Calculated properties

orthorhombic Rb₂BiH in Cmcm, No. 63; an optimally tuned hybrid (PBE-based); optimally tuned α_SR 40.2 %; spatial spread of the Wannier orbital on which the hybrid functional is tuned 4.20 Å²